DFT results

| Formula | Case | Functional | Remark | Result |
|---|---|---|---|---|
| model Ru native oxide: disordered RuO2 overlayer on Ru(0001), 3.8 OH per nm² | H2 adsorbed, 1.57 nm² cell | rev-vdW-DF2//r2SCAN+rVV10 | not checked against measurements; its electronic state is in doubt; one patch of a glass that a learned potential made | molecular adsorption energy (negative if bound) -0.15 eV |
| oxygen vacancy near the a-Al2O3/β-Ga2O3(-201) interface | 1.1 Å into the β-Ga2O3 from interface 1 | HSE06 | one site in one model; this method missed its lab check | transition level above valence band of β-Ga2O3 (+2/0) 2.38 eV |
| Hf(NEtMe)4 adsorbed on dried amorphous SiO2, with strained, exposed Si and 1.4 free OH per nm² | coverage 0.69 per nm², intact | r2SCAN+rVV10 | one small patch, and a learned potential made the glass; the surface is metastable, as it has a lower form; at best metastable, as a reacted form is lower in r2SCAN+rVV10 | deformation energy of the surface 1.91 eV; deformation energy of the adsorbate 1.95 eV; interaction energy of the deformed adsorbate and surface -5.80 eV; nonlocal dispersion term of the adsorption energy -0.94 eV |
| GaAs (F-43m) with Sn on 6.25% of the Ga sites (1.4×10²¹ cm⁻³) | periodic array of neutral dopants, at the undoped r2SCAN lattice, no spin-orbit coupling | HSE06 on r2SCAN geometries | this method missed its lab check; the sampled k-points may miss some valleys | optical effective mass of the electrons 0.236 m_e; unscreened plasma energy 2.83 eV |